Calculated properties

Within r2SCAN + SOC, cubic iron diselenide (remark: The undoped crystal's own electrons and holes change the coefficient by 10 μV/K or more up to 10¹⁸ per cm³ at 300 K, up to 10²⁰ at 600 K and up to 10²¹ at 900 K, and the second set's often at heavier doping and lower temperature too. Those values, of which some even have their sign reversed, hang on the gap, and on giving electrons and holes the same relaxation time. r2SCAN usually makes a gap too narrow. HSE06 gives these bands a gap of 1.55 eV; The holes are so heavy that they may hop rather than move in bands, which the calculation assumes) is found to have a undoped conductivity over relaxation time (300 K) of 0.0013 ×10¹⁸ per Ω m s, a undoped conductivity over relaxation time (600 K) of 0.28 ×10¹⁸ per Ω m s and a undoped conductivity over relaxation time (900 K) of 1.7 ×10¹⁸ per Ω m s.
In3AsP2 (Cc) was studied in r2SCAN and r2SCAN+rVV10, where its largest Pockels coefficient equals 3.15 pm/V, its largest n3r equals 107 pm/V and its largest n3r over the permittivity along the field equals 7.97 pm/V.